DFT results

| Crystal | Space group | Case | Method | Remark | Computed band gap [eV] | measured |
|---|---|---|---|---|---|---|
| Ga8Cd3 | Immm | - | PBEsol | doubtful: it relaxed to a cell whose proportions differ from the given one's by over 8% | 0.00 | - |
| GeGa2Te4 | I-4m2 | - | PBEsol | - | 0.00 | - |
| PbSi2C3 | Imm2 | +2.4% uniaxial strain along [010] | mBJ | - | 1.02 | - |
| sigma-phase AlTa2 | - | at 2.5 GPa | r²SCAN | - | 0.00 | AlTa2 (P42/mnm) at ambient pressure: band gap 0 eV (metallic, no gap) |
| Ni2Cu3 | C2/m | -3% biaxial strain in the (001) plane | PBEsol | - | 0.00 | - |
| thortveitite-type In2Ge2O7 | - | at 5 GPa | PBE | - | 2.06 | In2Ge2O7 (C2/m) at ambient pressure: band gap 4.43 eV |
| Pb2AsTaO6 | Amm2 | on the lattice of Pb2SbTaO6 | HSE06@PBE | - | 2.00 | - |
| h-BN | P63/mmc | - | HSE06@PBE | - | 4.81 | band gap 6.4 eV (hexagonal, approximate) |
| Bi2Pb2O5 | P2_1/c | - | HSE06@PBE | - | 3.12 | - |
| AlSb | - | - | HSE06 | - | 1.69 | band gap 1.6 eV (300 K) |
| ZrSnSr2O6 | Amm2 | - | PBE | - | 2.36 | - |
| ZnSe | P63mc | on the lattice of ZnS | HSE06@PBE | - | 3.20 | unstrained ZnSe (wurtzite, P63mc): band gap 2.8 eV (0 K, direct) |